Relaxed structures from a DFT study of Ga at the Σ9 (114)[1-10] symmetric tilt grain boundary in bcc Mo

They can include metastable forms and reference structures, such as a clean host or a free molecule. Learned potentials proposed many of the starting structures, and made any amorphous part.

A periodic cell (GaMo143), relaxed in r2SCAN with the first 20 atoms held:
144
Lattice="8.9117 0 0 0 9.4523 0 0 0 27.2938" pbc="T T T"
Mo 1.114 3.699 0.082
Mo 5.57 3.699 0.082
Mo 3.342 8.425 0.082
Mo 7.798 8.425 0.082
Mo 1.114 1.07 0.304
Mo 5.57 1.07 0.304
Mo 3.342 5.796 0.304
Mo 7.798 5.796 0.304
Mo 3.342 3.192 1.466
Mo 7.798 3.192 1.466
Mo 1.114 7.918 1.466
Mo 5.57 7.918 1.466
Mo 3.342 0.528 25.355
Mo 7.798 0.528 25.355
Mo 1.114 5.255 25.355
Mo 5.57 5.255 25.355
Mo 3.342 3.078 26.033
Mo 7.798 3.078 26.033
Mo 1.114 7.804 26.033
Mo 5.57 7.804 26.033
Mo 3.343 0.625 2.093
Mo 7.798 0.625 2.094
Mo 1.114 5.349 2.096
Mo 5.57 5.351 2.094
Mo 1.116 2.662 2.866
Mo 5.571 2.662 2.867
Mo 3.342 7.388 2.868
Mo 7.8 7.388 2.868
Mo 1.115 0.062 3.564
Mo 5.571 0.062 3.563
Mo 3.343 4.787 3.564
Mo 7.799 4.786 3.564
Mo 3.341 2.13 4.359
Mo 7.799 2.13 4.359
Mo 1.114 6.856 4.356
Mo 5.57 6.856 4.357
Mo 1.115 4.254 5.065
Mo 5.571 4.255 5.059
Mo 3.342 8.98 5.058
Mo 7.799 8.98 5.058
Mo 1.114 1.624 5.824
Mo 5.57 1.623 5.823
Mo 3.343 6.349 5.826
Mo 7.798 6.349 5.827
Mo 3.342 3.732 6.542
Mo 7.797 3.732 6.54
Mo 1.114 8.459 6.54
Mo 5.57 8.462 6.538
Mo 3.338 1.091 7.337
Mo 7.801 1.091 7.336
Mo 1.113 5.81 7.333
Mo 5.569 5.816 7.332
Mo 5.569 3.204 8.036
Mo 3.339 7.929 8.04
Mo 7.798 7.93 8.04
Mo 1.113 3.199 8.057
Mo 1.112 0.576 8.794
Mo 5.568 0.581 8.796
Mo 3.339 5.298 8.802
Mo 7.798 5.298 8.802
Mo 3.334 2.695 9.522
Mo 7.804 2.696 9.521
Mo 1.113 7.418 9.505
Mo 5.569 7.422 9.502
Mo 3.344 0.031 10.303
Mo 7.794 0.031 10.303
Mo 1.113 4.759 10.313
Mo 5.569 4.766 10.301
Mo 5.569 2.173 10.988
Mo 3.341 6.891 11.009
Mo 7.797 6.891 11.009
Mo 1.113 2.142 11.059
Mo 3.342 4.192 11.749
Mo 7.796 4.193 11.748
Mo 1.112 8.92 11.718
Mo 5.569 8.923 11.708
Mo 3.352 1.631 12.401
Mo 7.786 1.633 12.402
Mo 1.114 6.387 12.392
Mo 5.57 6.39 12.38
Mo 5.569 1.048 13.729
Ga 1.112 1.083 13.736
Mo 3.345 5.774 13.735
Mo 7.793 5.773 13.734
Mo 1.111 3.748 13.836
Mo 5.566 3.677 13.895
Mo 3.252 8.457 13.975
Mo 7.881 8.457 13.973
Mo 3.353 1.546 15.089
Mo 7.784 1.546 15.089
Mo 1.112 6.276 15.114
Mo 5.568 6.312 15.099
Mo 3.347 4.121 15.716
Mo 7.788 4.121 15.715
Mo 1.112 8.842 15.724
Mo 5.568 8.853 15.739
Mo 1.112 2.066 16.433
Mo 5.569 2.087 16.51
Mo 3.34 6.807 16.494
Mo 7.797 6.806 16.495
Mo 1.113 4.675 17.191
Mo 5.568 4.678 17.187
Mo 3.346 9.405 17.2
Mo 7.791 9.404 17.2
Mo 3.336 2.608 17.98
Mo 7.802 2.608 17.98
Mo 1.113 7.322 17.999
Mo 5.569 7.332 17.995
Mo 1.112 0.483 18.69
Mo 5.569 0.486 18.689
Mo 3.337 5.205 18.688
Mo 7.8 5.205 18.688
Mo 1.113 3.101 19.433
Mo 5.569 3.108 19.453
Mo 3.34 7.835 19.455
Mo 7.798 7.835 19.454
Mo 3.337 0.999 20.167
Mo 7.801 0.999 20.167
Mo 1.113 5.717 20.172
Mo 5.569 5.722 20.167
Mo 3.343 3.638 20.963
Mo 7.796 3.638 20.964
Mo 1.114 8.363 20.961
Mo 5.57 8.369 20.962
Mo 1.114 1.525 21.669
Mo 5.57 1.522 21.671
Mo 3.343 6.25 21.671
Mo 7.796 6.25 21.67
Mo 1.114 4.147 22.418
Mo 5.57 4.147 22.424
Mo 3.34 8.874 22.425
Mo 7.8 8.874 22.425
Mo 3.341 2.025 23.144
Mo 7.798 2.025 23.144
Mo 1.114 6.751 23.146
Mo 5.57 6.751 23.144
Mo 3.342 4.684 23.934
Mo 7.799 4.684 23.934
Mo 1.114 9.411 23.932
Mo 5.571 9.41 23.934
Mo 1.115 2.56 24.644
Mo 5.571 2.559 24.644
Mo 3.342 7.285 24.645
Mo 7.799 7.285 24.644

A periodic cell (GaMo143), relaxed in r2SCAN with the first 20 atoms held:
144
Lattice="8.9117 0 0 0 9.4523 0 0 0 27.2938" pbc="T T T"
Mo 1.114 3.699 0.082
Mo 5.57 3.699 0.082
Mo 3.342 8.425 0.082
Mo 7.798 8.425 0.082
Mo 1.114 1.07 0.304
Mo 5.57 1.07 0.304
Mo 3.342 5.796 0.304
Mo 7.798 5.796 0.304
Mo 3.342 3.192 1.466
Mo 7.798 3.192 1.466
Mo 1.114 7.918 1.466
Mo 5.57 7.918 1.466
Mo 3.342 0.528 25.355
Mo 7.798 0.528 25.355
Mo 1.114 5.255 25.355
Mo 5.57 5.255 25.355
Mo 3.342 3.078 26.033
Mo 7.798 3.078 26.033
Mo 1.114 7.804 26.033
Mo 5.57 7.804 26.033
Mo 3.342 0.624 2.093
Mo 7.798 0.623 2.093
Mo 1.114 5.35 2.088
Mo 5.57 5.35 2.089
Mo 1.115 2.66 2.867
Mo 5.571 2.66 2.867
Mo 3.342 7.385 2.866
Mo 7.799 7.387 2.867
Mo 1.115 0.06 3.562
Mo 5.57 0.06 3.562
Mo 3.343 4.784 3.564
Mo 7.799 4.785 3.562
Mo 3.342 2.128 4.354
Mo 7.798 2.127 4.353
Mo 1.115 6.855 4.351
Mo 5.571 6.856 4.351
Mo 1.115 4.253 5.051
Mo 5.571 4.252 5.051
Mo 3.343 8.978 5.057
Mo 7.799 8.978 5.057
Mo 1.115 1.618 5.826
Mo 5.569 1.619 5.826
Mo 3.342 6.346 5.823
Mo 7.798 6.347 5.822
Mo 3.342 3.729 6.54
Mo 7.798 3.732 6.534
Mo 1.114 8.459 6.535
Mo 5.569 8.459 6.535
Mo 3.342 1.084 7.331
Mo 7.798 1.085 7.326
Mo 1.114 5.818 7.316
Mo 5.569 5.818 7.315
Mo 1.115 3.202 8.026
Mo 5.567 3.201 8.027
Mo 3.341 7.926 8.037
Mo 7.797 7.928 8.038
Mo 1.116 0.565 8.812
Mo 5.565 0.565 8.813
Mo 3.341 5.296 8.798
Mo 7.796 5.298 8.797
Mo 3.341 2.681 9.523
Mo 7.797 2.686 9.5
Mo 1.117 7.421 9.505
Mo 5.564 7.422 9.505
Mo 3.341 0.034 10.328
Mo 7.797 0.031 10.301
Mo 1.112 4.769 10.273
Mo 5.57 4.769 10.273
Mo 1.117 2.16 10.986
Mo 5.564 2.16 10.987
Mo 3.341 6.89 10.998
Mo 7.797 6.896 11.002
Mo 3.342 4.196 11.743
Mo 7.797 4.201 11.738
Mo 1.115 8.933 11.803
Mo 5.569 8.933 11.805
Mo 7.797 1.623 12.376
Mo 1.12 6.351 12.384
Mo 5.563 6.352 12.385
Mo 3.34 1.66 12.47
Mo 1.048 3.75 13.427
Mo 5.633 3.752 13.426
Mo 3.339 8.407 13.615
Mo 7.797 8.463 13.582
Mo 1.116 1.137 13.779
Mo 5.567 1.139 13.78
Mo 3.342 5.75 13.764
Mo 7.799 5.802 13.777
Mo 7.797 1.604 15.123
Mo 1.108 6.317 15.117
Mo 5.576 6.316 15.118
Ga 3.341 1.382 15.179
Mo 3.342 4.088 15.725
Mo 5.534 8.882 15.75
Mo 7.796 4.153 15.778
Mo 1.148 8.882 15.751
Mo 1.085 2.089 16.498
Mo 5.596 2.088 16.499
Mo 3.342 6.788 16.488
Mo 7.798 6.848 16.496
Mo 1.118 4.686 17.183
Mo 5.565 4.686 17.184
Mo 7.796 9.415 17.191
Mo 3.341 9.348 17.294
Mo 3.341 2.585 17.924
Mo 7.797 2.625 18.009
Mo 1.105 7.333 17.995
Mo 5.577 7.333 17.996
Mo 1.105 0.486 18.717
Mo 5.577 0.486 18.718
Mo 3.342 5.207 18.696
Mo 7.797 5.214 18.709
Mo 1.118 3.113 19.457
Mo 5.564 3.112 19.457
Mo 3.341 7.823 19.465
Mo 7.797 7.837 19.462
Mo 3.341 1.002 20.183
Mo 7.797 1 20.166
Mo 1.117 5.723 20.163
Mo 5.566 5.723 20.163
Mo 3.342 3.63 20.944
Mo 7.798 3.642 20.966
Mo 1.115 8.365 20.969
Mo 5.569 8.365 20.97
Mo 1.114 1.529 21.676
Mo 5.57 1.529 21.676
Mo 3.342 6.246 21.68
Mo 7.798 6.253 21.677
Mo 1.115 4.147 22.429
Mo 5.569 4.146 22.429
Mo 3.342 8.873 22.426
Mo 7.798 8.877 22.43
Mo 3.342 2.028 23.147
Mo 7.798 2.024 23.145
Mo 1.114 6.751 23.144
Mo 5.571 6.75 23.145
Mo 3.342 4.683 23.928
Mo 7.799 4.685 23.936
Mo 1.116 9.411 23.937
Mo 5.569 9.411 23.938
Mo 1.115 2.561 24.647
Mo 5.571 2.56 24.646
Mo 7.799 7.285 24.649
Mo 3.342 7.282 24.653

A periodic cell (GaMo143), relaxed in r2SCAN with the first 20 atoms held:
144
Lattice="8.9117 0 0 0 9.4523 0 0 0 27.2938" pbc="T T T"
Mo 1.114 3.699 0.082
Mo 5.57 3.699 0.082
Mo 3.342 8.425 0.082
Mo 7.798 8.425 0.082
Mo 1.114 1.07 0.304
Mo 5.57 1.07 0.304
Mo 3.342 5.796 0.304
Mo 7.798 5.796 0.304
Mo 3.342 3.192 1.466
Mo 7.798 3.192 1.466
Mo 1.114 7.918 1.466
Mo 5.57 7.918 1.466
Mo 3.342 0.528 25.355
Mo 7.798 0.528 25.355
Mo 1.114 5.255 25.355
Mo 5.57 5.255 25.355
Mo 3.342 3.078 26.033
Mo 7.798 3.078 26.033
Mo 1.114 7.804 26.033
Mo 5.57 7.804 26.033
Mo 3.343 0.621 2.093
Mo 7.799 0.621 2.092
Mo 1.115 5.346 2.091
Mo 5.571 5.345 2.091
Mo 1.117 2.654 2.865
Mo 5.571 2.654 2.865
Mo 3.345 7.377 2.857
Mo 7.8 7.379 2.86
Mo 5.572 0.05 3.561
Mo 1.118 0.05 3.561
Mo 3.345 4.775 3.57
Mo 7.801 4.776 3.562
Mo 3.345 2.118 4.35
Mo 7.8 2.115 4.353
Mo 1.117 6.84 4.352
Mo 5.573 6.84 4.351
Mo 1.117 4.235 5.052
Mo 5.573 4.234 5.053
Mo 3.345 8.962 5.057
Mo 7.801 8.964 5.051
Mo 1.117 1.605 5.82
Mo 5.573 1.605 5.82
Mo 3.346 6.323 5.814
Mo 7.802 6.33 5.817
Mo 7.802 3.713 6.535
Mo 1.119 8.436 6.532
Mo 5.572 8.437 6.531
Mo 3.345 3.701 6.555
Mo 3.345 1.069 7.31
Mo 7.801 1.066 7.327
Mo 1.121 5.79 7.33
Mo 5.569 5.79 7.33
Mo 1.122 3.178 8.032
Mo 5.569 3.178 8.032
Mo 3.345 7.89 8.026
Mo 7.801 7.903 8.029
Mo 1.109 0.545 8.777
Mo 5.581 0.545 8.777
Mo 3.346 5.267 8.795
Mo 7.801 5.272 8.784
Mo 7.802 2.673 9.489
Mo 1.11 7.384 9.502
Mo 5.582 7.383 9.502
Mo 3.345 2.635 9.569
Mo 3.347 9.397 10.195
Mo 7.802 0.009 10.3
Mo 1.124 4.734 10.303
Mo 5.569 4.732 10.303
Mo 1.094 2.131 10.995
Mo 5.601 2.131 10.996
Mo 3.347 6.833 11.004
Mo 7.803 6.888 10.996
Mo 7.803 4.184 11.706
Mo 1.151 8.914 11.734
Mo 5.543 8.913 11.734
Mo 3.346 4.128 11.751
Ga 3.347 1.421 12.326
Mo 7.803 1.635 12.378
Mo 1.112 6.344 12.379
Mo 5.584 6.342 12.379
Mo 1.115 1.113 13.719
Mo 5.58 1.111 13.719
Mo 3.348 5.742 13.724
Mo 7.803 5.785 13.714
Mo 3.343 8.397 13.882
Mo 7.801 8.44 13.883
Mo 1.054 3.727 14.05
Mo 5.634 3.726 14.052
Mo 3.346 1.619 15.031
Mo 7.801 1.586 15.122
Mo 1.124 6.313 15.109
Mo 5.567 6.313 15.108
Mo 3.345 4.151 15.743
Mo 1.116 8.886 15.692
Mo 5.574 8.887 15.693
Mo 7.801 4.154 15.751
Mo 1.122 2.105 16.51
Mo 5.567 2.106 16.511
Mo 3.345 6.835 16.496
Mo 7.801 6.838 16.495
Mo 1.117 4.709 17.218
Mo 5.572 4.708 17.219
Mo 3.345 9.428 17.164
Mo 7.8 9.424 17.192
Mo 3.345 2.62 17.973
Mo 7.801 2.625 17.998
Mo 1.122 7.359 17.991
Mo 5.568 7.359 17.992
Mo 1.12 0.499 18.685
Mo 5.569 0.499 18.685
Mo 3.344 5.228 18.697
Mo 7.8 5.23 18.699
Mo 1.119 3.126 19.465
Mo 5.571 3.126 19.465
Mo 3.345 7.851 19.454
Mo 7.801 7.853 19.454
Mo 3.345 1.008 20.164
Mo 7.801 1.009 20.17
Mo 1.116 5.742 20.178
Mo 5.572 5.742 20.178
Mo 3.345 3.65 20.961
Mo 7.8 3.652 20.968
Mo 1.117 8.379 20.967
Mo 5.572 8.379 20.967
Mo 1.117 1.534 21.672
Mo 5.572 1.534 21.671
Mo 3.344 6.261 21.673
Mo 7.8 6.263 21.675
Mo 1.116 4.158 22.43
Mo 5.572 4.158 22.43
Mo 3.345 8.883 22.425
Mo 7.8 8.883 22.425
Mo 3.343 2.032 23.145
Mo 7.799 2.032 23.146
Mo 1.115 6.76 23.148
Mo 5.571 6.76 23.148
Mo 3.343 4.688 23.933
Mo 7.8 4.688 23.935
Mo 1.116 9.416 23.935
Mo 5.571 9.416 23.936
Mo 1.116 2.562 24.646
Mo 5.57 2.563 24.646
Mo 3.343 7.288 24.644
Mo 7.799 7.29 24.645

A periodic cell (GaMo143), relaxed in r2SCAN with the first 20 atoms held:
144
Lattice="8.9117 0 0 0 9.4523 0 0 0 27.2938" pbc="T T T"
Mo 1.114 3.699 0.082
Mo 5.57 3.699 0.082
Mo 3.342 8.425 0.082
Mo 7.798 8.425 0.082
Mo 1.114 1.07 0.304
Mo 5.57 1.07 0.304
Mo 3.342 5.796 0.304
Mo 7.798 5.796 0.304
Mo 3.342 3.192 1.466
Mo 7.798 3.192 1.466
Mo 1.114 7.918 1.466
Mo 5.57 7.918 1.466
Mo 3.342 0.528 25.355
Mo 7.798 0.528 25.355
Mo 1.114 5.255 25.355
Mo 5.57 5.255 25.355
Mo 3.342 3.078 26.033
Mo 7.798 3.078 26.033
Mo 1.114 7.804 26.033
Mo 5.57 7.804 26.033
Mo 3.343 0.625 2.09
Mo 7.799 0.626 2.087
Mo 1.116 5.354 2.087
Mo 5.569 5.353 2.088
Mo 1.116 2.661 2.861
Mo 5.572 2.662 2.861
Mo 3.344 7.39 2.866
Mo 7.799 7.388 2.87
Mo 1.116 0.064 3.558
Mo 5.572 0.064 3.558
Mo 3.344 4.789 3.556
Mo 7.8 4.788 3.556
Mo 1.115 6.859 4.345
Mo 5.571 6.859 4.344
Mo 3.344 2.132 4.352
Mo 7.8 2.134 4.353
Mo 1.116 4.258 5.047
Mo 5.573 4.258 5.048
Mo 7.8 8.983 5.05
Mo 3.344 8.983 5.054
Mo 1.117 1.627 5.817
Mo 5.571 1.627 5.817
Mo 7.8 6.347 5.833
Mo 3.344 6.352 5.824
Mo 3.344 3.738 6.531
Mo 7.8 3.736 6.524
Mo 1.113 8.466 6.529
Mo 5.575 8.466 6.528
Mo 3.344 1.091 7.325
Mo 7.798 1.09 7.318
Mo 1.111 5.826 7.304
Mo 5.576 5.827 7.304
Mo 1.121 3.208 8.019
Mo 5.566 3.208 8.019
Mo 3.343 7.933 8.033
Mo 7.8 7.939 8.026
Mo 1.115 0.581 8.79
Mo 5.571 0.581 8.79
Mo 3.344 5.308 8.78
Mo 7.799 5.298 8.811
Mo 3.344 2.687 9.499
Mo 7.8 2.691 9.477
Mo 1.12 7.432 9.493
Mo 5.568 7.432 9.493
Mo 1.144 4.78 10.241
Mo 5.543 4.78 10.24
Mo 7.8 0.041 10.295
Mo 3.343 0.057 10.306
Mo 1.091 2.197 11.007
Mo 5.599 2.197 11.007
Mo 3.345 6.902 11.01
Mo 7.8 6.881 10.99
Mo 3.344 4.196 11.682
Ga 7.799 4.162 11.715
Mo 1.117 8.903 11.712
Mo 5.572 8.903 11.714
Mo 7.802 1.582 12.387
Mo 3.345 1.654 12.39
Mo 1.109 6.34 12.358
Mo 5.583 6.339 12.357
Mo 1.115 1.014 13.725
Mo 5.575 1.015 13.724
Mo 3.345 5.741 13.725
Mo 7.803 5.76 13.749
Mo 3.342 8.351 13.896
Mo 1.143 3.641 14.013
Mo 5.539 3.644 14.021
Mo 7.795 8.344 13.983
Mo 3.342 1.532 15.115
Mo 7.798 1.541 15.116
Mo 1.107 6.262 15.103
Mo 5.578 6.26 15.103
Mo 3.341 4.105 15.744
Mo 1.114 8.828 15.743
Mo 5.57 8.828 15.741
Mo 7.798 4.109 15.751
Mo 1.112 2.065 16.51
Mo 5.571 2.064 16.51
Mo 3.342 6.787 16.506
Mo 7.798 6.795 16.522
Mo 1.112 4.667 17.216
Mo 5.571 4.667 17.217
Mo 3.342 9.389 17.204
Mo 7.798 9.388 17.208
Mo 3.342 2.595 17.999
Mo 7.798 2.593 17.999
Mo 1.115 7.319 17.999
Mo 5.57 7.319 17.998
Mo 1.115 0.469 18.702
Mo 5.568 0.469 18.702
Mo 3.342 5.197 18.701
Mo 7.798 5.196 18.702
Mo 1.115 3.097 19.466
Mo 5.569 3.097 19.466
Mo 3.342 7.822 19.466
Mo 7.798 7.825 19.469
Mo 3.342 0.985 20.177
Mo 7.798 0.986 20.179
Mo 1.115 5.713 20.182
Mo 5.57 5.714 20.183
Mo 3.343 3.63 20.973
Mo 7.798 3.631 20.973
Mo 1.115 8.357 20.972
Mo 5.571 8.357 20.971
Mo 1.114 1.517 21.68
Mo 5.57 1.517 21.68
Mo 3.342 6.244 21.678
Mo 7.798 6.244 21.679
Mo 1.115 4.142 22.432
Mo 5.57 4.142 22.432
Mo 3.342 8.868 22.432
Mo 7.798 8.868 22.433
Mo 3.342 2.021 23.149
Mo 7.798 2.021 23.149
Mo 1.114 6.747 23.151
Mo 5.57 6.748 23.151
Mo 3.343 4.681 23.939
Mo 7.798 4.681 23.938
Mo 1.115 9.407 23.938
Mo 5.571 9.406 23.937
Mo 1.115 2.557 24.648
Mo 5.571 2.557 24.649
Mo 3.343 7.283 24.648
Mo 7.799 7.282 24.65

A periodic cell (GaMo143), relaxed in r2SCAN with the first 20 atoms held:
144
Lattice="8.9117 0 0 0 9.4523 0 0 0 27.2938" pbc="T T T"
Mo 1.114 3.699 0.082
Mo 5.57 3.699 0.082
Mo 3.342 8.425 0.082
Mo 7.798 8.425 0.082
Mo 1.114 1.07 0.304
Mo 5.57 1.07 0.304
Mo 3.342 5.796 0.304
Mo 7.798 5.796 0.304
Mo 3.342 3.192 1.466
Mo 7.798 3.192 1.466
Mo 1.114 7.918 1.466
Mo 5.57 7.918 1.466
Mo 3.342 0.528 25.355
Mo 7.798 0.528 25.355
Mo 1.114 5.255 25.355
Mo 5.57 5.255 25.355
Mo 3.342 3.078 26.033
Mo 7.798 3.078 26.033
Mo 1.114 7.804 26.033
Mo 5.57 7.804 26.033
Mo 3.343 0.62 2.091
Mo 7.798 0.62 2.091
Mo 1.114 5.347 2.091
Mo 5.571 5.346 2.092
Mo 1.115 2.655 2.863
Mo 5.571 2.655 2.864
Mo 3.343 7.381 2.864
Mo 7.799 7.381 2.865
Mo 1.115 0.052 3.562
Mo 5.571 0.053 3.561
Mo 3.343 4.779 3.561
Mo 7.799 4.779 3.561
Mo 3.343 2.119 4.352
Mo 7.798 2.119 4.351
Mo 1.115 6.846 4.352
Mo 5.571 6.846 4.351
Mo 1.115 4.241 5.052
Mo 5.571 4.242 5.052
Mo 3.343 8.968 5.054
Mo 7.8 8.968 5.054
Mo 1.115 1.608 5.819
Mo 5.571 1.608 5.82
Mo 3.342 6.335 5.82
Mo 7.8 6.334 5.82
Mo 3.343 3.718 6.531
Mo 7.799 3.718 6.531
Mo 1.115 8.444 6.533
Mo 5.571 8.443 6.533
Mo 3.341 1.07 7.324
Mo 7.799 1.071 7.323
Mo 1.115 5.799 7.322
Mo 5.57 5.798 7.321
Mo 1.114 3.185 8.031
Mo 5.57 3.183 8.029
Mo 3.344 7.909 8.035
Mo 7.797 7.909 8.034
Mo 1.113 0.549 8.794
Mo 5.57 0.552 8.793
Mo 3.344 5.279 8.792
Mo 7.795 5.279 8.792
Mo 3.342 2.671 9.5
Mo 7.799 2.671 9.5
Mo 1.114 7.395 9.508
Mo 5.57 7.397 9.505
Mo 3.343 0.008 10.295
Mo 7.797 0.008 10.294
Mo 1.115 4.736 10.285
Mo 5.57 4.742 10.288
Mo 1.115 2.127 10.987
Mo 5.57 2.14 10.991
Mo 3.342 6.862 11.001
Mo 7.799 6.862 11.001
Mo 3.342 4.162 11.727
Mo 7.8 4.162 11.726
Mo 1.115 8.897 11.748
Mo 5.571 8.888 11.736
Mo 3.353 1.609 12.383
Mo 7.789 1.609 12.382
Mo 1.115 6.325 12.403
Mo 5.572 6.327 12.381
Mo 1.114 3.665 13.494
Mo 1.116 1.045 13.741
Mo 5.573 1.019 13.748
Mo 3.314 8.376 13.731
Mo 7.819 8.376 13.738
Mo 3.341 5.742 13.758
Mo 7.803 5.743 13.757
Mo 5.568 3.655 13.92
Mo 3.341 1.589 15.111
Mo 7.8 1.59 15.111
Mo 1.115 6.322 15.114
Mo 5.571 6.314 15.106
Mo 1.114 8.85 15.734
Mo 3.355 4.133 15.76
Mo 7.785 4.133 15.759
Mo 5.57 8.844 15.754
Mo 1.113 2.087 16.48
Mo 5.57 2.094 16.497
Mo 3.321 6.801 16.514
Mo 7.819 6.8 16.515
Mo 5.569 4.692 17.189
Mo 3.344 9.422 17.19
Mo 7.795 9.422 17.188
Ga 1.114 4.703 17.277
Mo 3.316 2.645 17.987
Mo 7.824 2.645 17.988
Mo 1.115 7.378 17.998
Mo 5.57 7.367 17.992
Mo 1.114 0.497 18.701
Mo 5.57 0.518 18.691
Mo 3.378 5.237 18.733
Mo 7.761 5.237 18.732
Mo 1.114 3.102 19.494
Mo 5.57 3.114 19.461
Mo 3.35 7.851 19.461
Mo 7.79 7.852 19.462
Mo 1.115 5.727 20.145
Mo 3.343 1.005 20.167
Mo 7.797 1.005 20.166
Mo 5.571 5.738 20.173
Mo 3.349 3.651 20.973
Mo 7.792 3.651 20.973
Mo 1.114 8.38 20.967
Mo 5.57 8.377 20.969
Mo 1.114 1.534 21.675
Mo 5.57 1.535 21.675
Mo 3.339 6.267 21.684
Mo 7.802 6.267 21.684
Mo 1.114 4.157 22.433
Mo 5.57 4.159 22.426
Mo 3.337 8.885 22.426
Mo 7.803 8.885 22.426
Mo 3.342 2.032 23.145
Mo 7.798 2.032 23.145
Mo 1.115 6.753 23.136
Mo 5.57 6.759 23.14
Mo 3.342 4.69 23.938
Mo 7.799 4.69 23.938
Mo 1.115 9.413 23.939
Mo 5.57 9.414 23.937
Mo 1.115 2.562 24.643
Mo 5.571 2.562 24.646
Mo 3.342 7.288 24.654
Mo 7.799 7.288 24.655

A periodic cell (GaMo143), relaxed in r2SCAN with the first 20 atoms held:
144
Lattice="8.9117 0 0 0 9.4523 0 0 0 27.2938" pbc="T T T"
Mo 1.114 3.699 0.082
Mo 5.57 3.699 0.082
Mo 3.342 8.425 0.082
Mo 7.798 8.425 0.082
Mo 1.114 1.07 0.304
Mo 5.57 1.07 0.304
Mo 3.342 5.796 0.304
Mo 7.798 5.796 0.304
Mo 3.342 3.192 1.466
Mo 7.798 3.192 1.466
Mo 1.114 7.918 1.466
Mo 5.57 7.918 1.466
Mo 3.342 0.528 25.355
Mo 7.798 0.528 25.355
Mo 1.114 5.255 25.355
Mo 5.57 5.255 25.355
Mo 3.342 3.078 26.033
Mo 7.798 3.078 26.033
Mo 1.114 7.804 26.033
Mo 5.57 7.804 26.033
Mo 3.342 0.625 2.088
Mo 7.799 0.625 2.089
Mo 1.114 5.351 2.088
Mo 5.57 5.352 2.088
Mo 1.115 2.661 2.863
Mo 5.571 2.661 2.861
Mo 3.343 7.388 2.861
Mo 7.799 7.388 2.861
Mo 1.115 0.062 3.557
Mo 5.571 0.06 3.558
Mo 3.343 4.788 3.557
Mo 7.799 4.787 3.557
Mo 5.571 6.856 4.349
Mo 3.342 2.13 4.351
Mo 7.799 2.13 4.351
Mo 1.115 6.857 4.351
Mo 1.115 4.255 5.049
Mo 5.571 4.254 5.049
Mo 3.344 8.981 5.05
Mo 7.799 8.981 5.05
Mo 1.115 1.622 5.816
Mo 5.571 1.624 5.814
Mo 3.343 6.351 5.813
Mo 7.798 6.351 5.812
Mo 3.342 3.734 6.526
Mo 7.8 3.734 6.526
Mo 1.114 8.46 6.527
Mo 5.571 8.461 6.529
Mo 3.343 1.088 7.322
Mo 7.797 1.088 7.323
Mo 1.114 5.815 7.323
Mo 5.57 5.817 7.322
Mo 1.114 3.199 8.021
Mo 5.57 3.203 8.025
Mo 3.339 7.93 8.026
Mo 7.801 7.929 8.027
Mo 1.114 0.577 8.789
Mo 5.569 0.574 8.78
Mo 3.342 5.302 8.775
Mo 7.797 5.302 8.775
Mo 3.346 2.695 9.494
Mo 7.795 2.695 9.493
Mo 1.115 7.422 9.497
Mo 5.57 7.422 9.502
Mo 3.342 0.034 10.294
Mo 7.799 0.034 10.294
Mo 1.115 4.761 10.277
Mo 5.571 4.764 10.292
Mo 1.115 2.164 11.003
Mo 5.571 2.152 10.991
Mo 3.344 6.89 10.987
Mo 7.798 6.89 10.988
Mo 3.369 4.196 11.688
Mo 7.773 4.197 11.688
Mo 1.115 8.906 11.724
Mo 5.571 8.921 11.717
Mo 3.349 1.634 12.388
Mo 7.795 1.634 12.388
Mo 1.116 6.347 12.376
Mo 5.571 6.372 12.391
Mo 1.116 0.965 13.739
Mo 5.571 1.011 13.731
Ga 1.114 3.718 13.68
Mo 3.34 5.737 13.738
Mo 7.804 5.737 13.739
Mo 5.569 3.634 13.908
Mo 3.341 8.368 13.903
Mo 7.794 8.368 13.905
Mo 7.799 1.549 15.112
Mo 3.341 1.551 15.112
Mo 1.115 6.252 15.131
Mo 5.57 6.285 15.1
Mo 1.113 8.818 15.737
Mo 5.569 8.837 15.743
Mo 3.359 4.12 15.781
Mo 7.78 4.119 15.781
Mo 1.114 2.086 16.5
Mo 5.569 2.061 16.506
Mo 3.343 6.792 16.521
Mo 7.796 6.792 16.52
Mo 1.113 4.668 17.232
Mo 5.57 4.664 17.193
Mo 3.341 9.393 17.196
Mo 7.798 9.393 17.196
Mo 3.347 2.6 18.006
Mo 7.793 2.601 18.006
Mo 1.114 7.326 18.002
Mo 5.57 7.326 17.996
Mo 1.113 0.48 18.693
Mo 5.569 0.474 18.703
Mo 3.34 5.202 18.718
Mo 7.799 5.203 18.718
Mo 1.114 3.095 19.474
Mo 5.57 3.101 19.465
Mo 3.338 7.83 19.467
Mo 7.801 7.829 19.467
Mo 3.343 0.988 20.174
Mo 7.797 0.988 20.175
Mo 1.114 5.717 20.179
Mo 5.57 5.717 20.172
Mo 3.342 3.634 20.976
Mo 7.798 3.634 20.976
Mo 1.115 8.359 20.974
Mo 5.571 8.362 20.971
Mo 1.114 1.518 21.678
Mo 5.57 1.52 21.679
Mo 3.344 6.248 21.683
Mo 7.796 6.248 21.683
Mo 1.115 4.144 22.433
Mo 5.57 4.143 22.433
Mo 3.342 8.871 22.431
Mo 7.798 8.871 22.431
Mo 3.342 2.022 23.148
Mo 7.798 2.022 23.148
Mo 1.114 6.749 23.149
Mo 5.57 6.749 23.148
Mo 3.343 4.683 23.94
Mo 7.798 4.682 23.94
Mo 1.115 9.409 23.94
Mo 5.571 9.408 23.936
Mo 1.115 2.558 24.648
Mo 5.57 2.557 24.65
Mo 3.343 7.285 24.651
Mo 7.799 7.285 24.65
